MACE-MPA-0 (machine-learned potential) gives Sc2HfAlC (P4/mmm) (remark: without LO-TO splitting) a top zone-centre optical mode of 429 cm^-1.
PBEsol predicts that Heusler AlCo2Nb (#225) ((001) in-plane biaxial strain of -0.8%) (remark: without LO-TO splitting) has a top zone-centre optical mode of 331 cm^-1.